Simulation summary

Formula; Case; Method; Remark; ΔG° at 25 °C [kJ mol⁻¹]
aqueous conversion of [Cd(H3SiO4)(OH)(H2O)4] (distorted octahedral, singlet, ligand bound by 1 O, protonated at O ×3) to [Cd(H3SiO4)(OH)(H2O)2] (tetrahedral, singlet, ligand bound by 1 O, protonated at O ×3); "balanced by liquid water; ligand, in any protonation state: silicate"; r²SCAN-D4/SMD//B3LYP-D4 with no outer waters; not checked against measurements; 4.1
aqueous conversion of [Ti(C6H4O2)(OH)(H2O)4]⁺ (pentagonal bipyramidal, singlet, ligand bound by 2 phenolic O) to [Ti(C6H5O2)(OH)2(H2O)3]⁺ (octahedral, singlet, ligand bound by 1 phenolic O, protonated at phenolic O); "balanced by liquid water; ligand, in any protonation state: catecholate"; ωB97M-V/SMD//B3LYP-D4 with 12 explicit outer waters and a learned potential's vibrations; "not checked against measurements; unsure by about 10 kJ/mol"; 9.0
aqueous conversion of [Hf(C7H4O3)(H2O)6]²⁺ (square antiprismatic, singlet, ligand bound by 1 carboxyl O and 1 phenolic O) to [Hf(C7H5O3)(OH)(H2O)5]²⁺ (dodecahedral, singlet, ligand bound by 2 carboxyl O, protonated at phenolic O); "balanced by liquid water; ligand, in any protonation state: salicylate"; LC-ωPBE-D3(BJ)/SMD//B3LYP-D4 with no outer waters; not checked against measurements; 1.2
the aqueous conversion of [Fe(NO3)(OH)(H2O)4] (octahedral, quintet, ligand bound by 1 O) to [Fe(NO3)(OH)(H2O)2] (trigonal bipyramidal, quintet, ligand bound by 2 O); "balanced by liquid water; ligand, in any protonation state: nitrate"; LC-ωPBE-D3(BJ)/SMD//B3LYP-D4 with no outer waters; not checked against measurements; -10.8
the aqueous conversion of [Ti(H3SiO4)2(OH)3(H2O)]⁻ (octahedral, singlet, ligand bound by 2 O, protonated at O ×6) to [TiO(H3SiO4)2(OH)]⁻ (tetrahedral, singlet, ligand bound by 2 O, protonated at O ×6); "balanced by liquid water; ligand, in any protonation state: silicate"; ωB97M-V/SMD//B3LYP-D4 with no outer waters; not checked against measurements; -19.1
aqueous conversion of [Hf(C6H4O2)2(OH)(H2O)2]⁻ (pentagonal bipyramidal, singlet, ligand bound by 4 phenolic O) to [Hf(C6H4O2)(C6H5O2)(OH)2(H2O)]⁻ (octahedral, singlet, ligand bound by 3 phenolic O, protonated at phenolic O); "balanced by liquid water; ligand, in any protonation state: catecholate"; ωB97M-V/SMD//B3LYP-D4 with no outer waters; not checked against measurements; 11.2
aqueous conversion of [Zn(C5H7O2)2(H2O)2] (octahedral, singlet, ligand bound by 4 carbonyl O) to [Zn(C5H7O2)2] (tetrahedral, singlet, ligand bound by 4 carbonyl O); "balanced by liquid water; ligand, in any protonation state: acetylacetonate"; PBE0-D3(BJ)/SMD//B3LYP-D4 with no outer waters; not checked against measurements; -9.3
aqueous conversion of [GeF(H2O)2]⁺ (trigonal pyramidal, singlet) to [GeF(H2O)3]⁺ (seesaw, singlet); any H2O consumed or released counted as liquid water; ωB97M-V/SMD//B3LYP-D4 with 12 explicit outer waters and a learned potential's vibrations; "not checked against measurements; unsure by about 10 kJ/mol"; 3.0
the aqueous conversion of [Sn(NH2OH)(H2O)4]²⁺ (roughly square pyramidal, singlet, ligand bound by 1 O on N, protonated at amine N) to [Sn(NH2OH)(H2O)5]²⁺ (pentagonal pyramidal, singlet, ligand bound by 1 O on N, protonated at amine N); "balanced by liquid water; ligand, in any protonation state: hydroxylamine"; r²SCAN-D4/SMD//B3LYP-D4 with no outer waters; not checked against measurements; 4.6
the aqueous conversion of [TiO(C2H6O2)(H2O)3]²⁺ (distorted octahedral, singlet, ligand bound by 2 alcohol OH, protonated at coordinated alcohol O ×2) to [TiO(C2H6O2)(H2O)4]²⁺ (octahedral, singlet, ligand bound by 1 alcohol OH, protonated at alcohol O and coordinated alcohol O); "balanced by liquid water; ligand, in any protonation state: ethylene glycol"; ωB97M-V/SMD//B3LYP-D4 with no outer waters; not checked against measurements; 14.5
aqueous conversion of [Ba(OH)(H2O)7]⁺ (dodecahedral, singlet) to [Ba(OH)(H2O)5]⁺ (octahedral, singlet); any H2O consumed or released counted as liquid water; PBE0-D3(BJ)/SMD//B3LYP-D4 with no outer waters; not checked against measurements; 10.6
aqueous conversion of [Ce(C3H2O4)2(H2O)4] (square antiprismatic, singlet, ligand bound by 4 carboxyl O) to [Ce(C3H2O4)2(H2O)3] (capped trigonal prismatic, singlet, ligand bound by 4 carboxyl O); "balanced by liquid water; ligand, in any protonation state: malonate"; PBE0-D3(BJ)/SMD//B3LYP-D4 with no outer waters; not checked against measurements; 0.3
aqueous conversion of [Ce(C2H3O2)(OH)(H2O)6]²⁺ (tricapped trigonal prismatic, singlet, ligand bound by 2 carboxyl O) to [Ce(C2H3O2)(OH)(H2O)5]²⁺ (dodecahedral, singlet, ligand bound by 2 carboxyl O); "balanced by liquid water; ligand, in any protonation state: acetate"; ωB97M-V/SMD//B3LYP-D4 with no outer waters; not checked against measurements; -2.8
aqueous conversion of [Fe(C5H11NO2S)(OH)(H2O)4]²⁺ (octahedral, sextet, ligand bound by 1 carboxyl O, protonated at amine N) to [Fe(C5H11NO2S)(OH)(H2O)2]²⁺ (octahedral, sextet, ligand bound by 1 amine N, 1 carboxyl O and 1 thioether S, protonated at carboxyl O); "balanced by liquid water; ligand, in any protonation state: L-methioninate"; PBE0-D3(BJ)/SMD//B3LYP-D4 with no outer waters; not checked against measurements; 5.2